Simulation summary

Q: What does PBEsol+D3(BJ) give for In2Ga2PAs2Sb [Pmm2] (-1.6% uniaxial strain along [001])?
A: The cell volume per atom is 25.2 Å3/atom.

Task: estimate the GGA-PBEsol result for orthorhombic scandium aluminum indium nitride Sc2AlInN4 [#25] (-0.8% (001) biaxial strain).
Answer: cell volume per atom 10.8 Å3/atom

Q: What does r²SCAN give for In3GaP4 [Cm] (-1% uniaxial strain along [001])?
A: The cell volume per atom is 24.2 Å3/atom.

Q: What does PBE+D3(BJ) give for tetragonal hafnium tin sulfide HfSn3S8 [#115] (at a pressure of 6 GPa)?
A: The cell volume per atom is 20.3 Å3/atom.